First-principles data

r2SCAN meta-GGA run on GeSi6Se12S2 [No. 82] finished: computed minimum direct band gap = 2.45 eV
HSE06 hybrid DFT run on MgCu2Rb3F9 [No. 63] finished: computed minimum direct band gap = 4.45 eV
r2SCAN meta-GGA run on AgCs4PO4 [No. 14] finished: computed minimum direct band gap = 1.56 eV
HSE06 hybrid DFT run on HgAsP [No. 33] finished: computed minimum direct band gap = 1.24 eV
HSE06 hybrid DFT run on AgCuAl2S4 [I-42m] finished: computed minimum direct band gap = 2.60 eV, computed band gap including spin-orbit coupling = 2.58 eV, mass per unit volume = 3.68 g/cm^3, decomposition energy ΔE_d (compound minus competing phases) = 38 meV atom⁻¹
HSE06 hybrid DFT run on MgAl2SnS5 [P-3m1] finished: computed minimum direct band gap = 1.87 eV, computed band gap including spin-orbit coupling = 1.06 eV
HSE06 hybrid DFT run on SnPt2Zn2O8 [No. 96] finished: computed minimum direct band gap = 3.08 eV
r²SCAN+U run on Mo6ScLa7O30 [No. 148] finished: computed minimum direct band gap = 2.83 eV
PBE0 run on LuZnF5 [C2/c] finished: computed minimum direct band gap = 8.23 eV, mass per unit volume = 5.56 g/cm^3, decomposition energy ΔE_d (compound minus competing phases) = 24 meV atom⁻¹
r2SCAN meta-GGA run on AlO2H [R-3m] finished: computed minimum direct band gap = 6.81 eV
HSE06 hybrid DFT run on WInYBaO6 [No. 160] finished: computed minimum direct band gap = 2.58 eV
HSE06 hybrid DFT run on Ge6W8Mo3As6Te5Se2S15 [No. 143] finished: computed minimum direct band gap = 0.81 eV